Calculated properties

We ran r2SCAN+rVV10 on the band of the bend of OH bonded to two Al (the 3rd highest in wavenumber of 3 such; one mode per cell) at the reacting site before the step O-H* + MoOCl4 → O-MoOCl3* + HCl on hydroxylated α-Al2O3(0001) slab bearing 15.3 bridging OH per square nanometer of surface (in-plane cell area of 1.4 nm²) (remark: such values missed their lab check in r2SCAN+rVV10; less sure, as it couples to atoms that were held) and found that its harmonic frequency ω is 755 cm^-1 and its ν̃_harm with H replaced by ²H is 604 cm^-1.
When the ZrN(100)-supported Pt_4 cluster (bare support) (lowest total energy among the structures sampled, no cluster-surface reaction) is calculated with DFT (PBEsol) (remark: the same calculation in r2SCAN+rVV10 missed its lab check), the E_b/n relative to isolated adatoms (positive = attractive) is 0.57 eV, the ΔE for detaching one adatom to infinite separation on the surface is 0.80 eV, the formation energy per metal atom (reference: bulk metal) is 0.65 eV and the fragmentation energy into adsorbed clusters of 2 and 2 atoms is 1.66 eV.
When the gas-phase reaction Ge(SiH3)Cl3 → Ge(SiH3)Cl2 + Cl is calculated with a collision-limit estimate on PBE0-D3(BJ) (remark: not checked against measurements), the upper bound on log10(k∞/s⁻¹) at 200 °C is -23.4, the upper bound on log10(k∞/s⁻¹) at 300 °C is -16.2 and the upper bound on log10(k∞/s⁻¹) at 400 °C is -11.2.
When the reaction Ru(EtCp)2 → C14H17Ru* + H* (by C-H scission, with the H going to the surface's O; Ru(EtCp)2 = bis(ethylcyclopentadienyl)ruthenium) on Ru(0001) + (2×2)-O_hcp at θ = 1/4 (A = 1.01 nm² per cell) is calculated with RPBE//r2SCAN+rVV10 (remark: r2SCAN+rVV10 missed its lab check on barriers; a higher saddle may lie on the way; the saddle covers only part of the step), the energy of the transition state with respect to the separated reactants is 1.43 eV.
When the reaction O-[C3H9Si]* + Hf(NMe2)4 → O-Hf(NMe2)3* + [C3H9Si]NMe2 (Hf(NMe2)4 = tetrakis(dimethylamido)hafnium) at a full inhibitor layer of (dimethylamino)trimethylsilane (bound by SiMe3(NMe2) + H* → SiC3H9* + C2H7N; 3.4 per nm²) on amorphous InGaZnO4 surface with an OH density of 6.9 nm⁻² (A = 1.16 nm², P = 10 Pa) is calculated with transition-state theory on HSE06-D3(BJ)//r2SCAN+rVV10 (remark: not checked against measurements; from a constrained structure, not a true saddle; one patch of a glass that a learned potential made; the slab has a lower form; with estimated vibrations), the lg(k/s⁻¹) for the reaction starting from the adsorbed state, 250 °C is -18.8.
We ran PBEsol + Landauer transport on the Σ9 (114)[1-10] symmetric tilt grain boundary in bcc V (remark: the same calculation in r2SCAN missed its lab check; its magnetic state is unsure) and found that its specific resistance (resistance × area) is 0.596 fΩ m², its mean electron reflection probability is 56.9 % and its Landauer G/A is 0.9533 ×10¹⁵ S/m².
When interstitial H in amorphous Ga-Zn oxide (Ga:Zn = 1:1) (162-atom sample no. 6, Fermi level at the conduction band minimum, against ½H2) is calculated with HISS (remark: a learned potential made the glass; the activation energy is too high, to judge by measurements), the E_form,min + E_mig (long-range), charge +1 is 1.35 eV.
When perovskite (SrTiO3)_8 containing 1 Sr-site La and 1 Ti-site Ga (one SQS supercell relaxed to zero stress, P1 symmetry, a_pc ≤ b_pc ≤ c_pc, monodomain, fixed-strain response at T = 0 K) is calculated with r2SCAN+rVV10 with PBEsol's Born charges and ε∞ (remark: this method missed its lab check; functionals disagree on how polar it is; seems to include a switch that may be irreversible; the cell is polar, so this may be a frozen ferroelectric's response; its symmetry isn't settled; omits the quantum motion that keeps real SrTiO3 non-polar), the ΔD/(ε_0 ΔE) along c between E = ±1 MV/cm is 183, the field-induced polarization at 1 MV/cm along c (stiffer field polarity) is 12.07 μC/cm², the dielectric energy density at 1 MV/cm along the stiffer of the ±c directions is 4.65 J/cm³, the polarization change ΔP from 0 to 1 MV/cm along the softer of the ±c directions is 20.19 μC/cm² and the volumetric energy density stored on charging to 1 MV/cm along c with the softer bias polarity is 6.49 J/cm³.
We ran r2SCAN ΔSCF on r2SCAN+rVV10 geometries on a C atom (bonded to 3 C and La; one of 3 alike) of intact adsorbed La(iPrCp)3 on α-cristobalite SiO2(101) slab with single (Q3) silanols at a coverage of 4.9 nm⁻² (0.61 nm⁻² coverage) (remark: its lab check passed, but had no case like this; less sure, as electrons probably drifted into a level that the hole pulls down) and found that its C 1s XPS peak position on a binding-energy scale zeroed at the adsorbate-free surface's vacuum level and calibrated with one measured line is 288.96 eV.
We ran r2SCAN+rVV10 on a shorted capacitor of polar (Pca21) ZrO2 (111) between W-ended WN(0001) electrodes (6 cation planes thick, NiAs-type WN strained to fit the film, abrupt single-domain model, polarization counted from cubic fluorite, at the interface that the polarization points toward) (remark: not checked against measurements) and found that its N_contacts/A for O(film)–W(electrode) is 10.9 per nm², its shortest O(film)–W(electrode) distance is 2.02 Å, its ⟨d⟩ of O(film)–W(electrode) contacts is 2.15 Å, its N_contacts/A for Zr(film)–W(electrode) is 32.8 per nm², its shortest Zr(film)–W(electrode) distance is 2.90 Å and its ⟨d⟩ of Zr(film)–W(electrode) contacts is 3.37 Å.
We ran r2SCAN + T-matrix on a La atom occupying a Si lattice site (La_Si) in 4H-SiC (P6_3mc) (polytype 4H, cubic (k) Si lattice site, charge state q = -1) (remark: not checked against measurements; the defect's scattering is probably a little low; a weak resonance can come from the cell's size) and found that its phonon frequency at the scattering resonance is 2.9 THz.
When the scission by HF(aq) with CH3COOH(aq) of the Si–N bond in the Si(OH)3-N(SiH3)2 cluster model of SiN_x (explicit solvation by 3 extra waters, 1 molar etchant in preassociated form, associative channel, distinct from the lowest channel identified) is calculated with ωB97M-V/SMD//B3LYP-D4 (remark: this method missed its lab check; ωB97M-V's Si-N barriers are far below those from measured etch rates), the maximum Gibbs energy rise from the reactants or any minimum to a later transition state at 25 °C is 64.0 kJ/mol.